formula & symmetry & case & theory & remark & result \\
\hline
Ni2AgSi & P4/mmm & (110) surface, 7.7 Å film & r2SCAN & - & DOS near E$_{F}$ (about ±0.2 eV) 0.431 states/eV per atom \\
YCo2BGe & I4mm & (100) surface, 5.6 Å film & vdW-DF3-opt1 & - & DOS near E$_{F}$ (about ±0.2 eV) 0.792 states/eV per atom \\
CrTiZrN$_{3}$ (110) & #107 & 6.5 Å thick film & HSE06 & - & DOS near E$_{F}$ (about ±0.2 eV) 0.098 states/eV per atom; spin polarization around the Fermi energy -29.25 %; largest local magnetic moment (spin contribution) 3.140 Bohr magnetons \\
UAu$_{2}$Al$_{2}$ & #67 & - & rVV10 & not the ground state & DOS near E$_{F}$ (about ±0.2 eV) 1.320 states/eV per atom; spin polarization around the Fermi energy 54.24 %; largest local magnetic moment (spin contribution) 2.297 Bohr magnetons \\
WTiSi$_{2}$C$_{4}$ (11-20) & #156 & 4.7 Å thick film & r2SCAN & - & DOS near E$_{F}$ (about ±0.2 eV) 0.160 states/eV per atom \\
V8Ir & I4/mmm & - & PBEsol & - & DOS near E$_{F}$ (about ±0.2 eV) 1.084 states/eV per atom; isotropic shear modulus μ (Hill approximation) 64.21 GPa; VRH-averaged elastic modulus E 175.8 GPa; c$_{11}$ 343.5 GPa; c$_{12}$ 155.7 GPa; c$_{13}$ 171.4 GPa \\
Fe2Pt3Ni & P4/mmm & (110) surface, 7.6 Å film & PBEsol & - & DOS near E$_{F}$ (about ±0.2 eV) 1.236 states/eV per atom; spin polarization around the Fermi energy -49.36 %; largest local magnetic moment (spin contribution) 3.137 Bohr magnetons \\
FeCo6Ni2 & - & (001) film, about 10 Å thick (on the ordered crystal's own axes), with Pd for the outermost Co & LDA & - & DOS near E$_{F}$ (about ±0.2 eV) 1.223 states/eV per atom; spin polarization around the Fermi energy -66.49 %; largest local magnetic moment (spin contribution) 2.723 Bohr magnetons \\
SrZnSn$_{2}$ (110) & #11 & 9.8 Å thick film & PBEsol & doubtful: the cells may differ in a second way, such as a distortion that only some of them made, so their differences needn't come from the stated change & DOS near E$_{F}$ (about ±0.2 eV) 0.376 states/eV per atom \\
Ni$_{2}$AgIn (10-10) & #164 & 14.6 Å thick film & r2SCAN & - & DOS near E$_{F}$ (about ±0.2 eV) 0.653 states/eV per atom \\
Pt$_{7}$Ni$_{2}$ & - & (11-20) film, ~7 Å thick ({211} of the parent cubic lattice), outermost Pt replaced by Ir & HSEsol & - & DOS near E$_{F}$ (about ±0.2 eV) 0.486 states/eV per atom; spin polarization around the Fermi energy 3.38 %; largest local magnetic moment (spin contribution) 1.417 Bohr magnetons \\
Nb$_{3}$MoRu (110) & #63 & 8.7 Å thick film & vdW-DF-cx & - & DOS near E$_{F}$ (about ±0.2 eV) 0.830 states/eV per atom \\